rev-vdW-DF2//r2SCAN+rVV10 run on (010)-oriented NiSi (Pnma axes, b shortest) with 7.1 sulfur atoms per square nanometer adsorbed on its previously bare surface, removal of one surface atom as SiS(g), simulation cell with a 1.13 nm² cross-section parallel to the surface (remark: not checked against measurements; a rebuilt layer, which a real surface needn't reach; an upper bound; the starting surface has a lower form) finished: E_removal (easiest site found, any ligands from the surface) = 3.56 eV
r2SCAN+rVV10 run on Pd(111) with 1.0 F/nm² on the terrace, etch step *Pd + *F → PdF(g) (the Pd is an adatom, and takes F from the terrace), simulation cell with a 1.05 nm² cross-section parallel to the surface (remark: r2SCAN+rVV10's magnetism here may be an artefact) finished: zero-point energy correction to the barrier height = -0.01 eV
r2SCAN on HSE06 geometries run on cubic diamond (C), Ge_C-B_C, charge 0, spin 1/2, about C3v symmetry, nucleus: C with 4 C at 1.52 to 1.55 Å, 5.35 Å from the atom with the most spin, mean of 3 alike finished: spin density integrated over the atom's Voronoi cell = 0.007 electrons
r2SCAN on HSE06 geometries run on monoclinic ZrO2 (P21/c), F on O's site next to Sr on Zr's site, charge 0, spin 1/2, on the O site with 3 Zr at a mean 2.09 Å, about C1 symmetry, nucleus: Zr with 7 O at 1.99 to 2.37 Å, 2.12 Å from the atom with the most spin (remark: this charge is never the stable one; the isotropic part is numerically unsure by about 3 MHz; the isotropic part lacks core polarization; in a test radical the isotropic part was over 25% off the all-electron value) finished: ⁹¹Zr isotropic hyperfine coupling constant = 11.6 MHz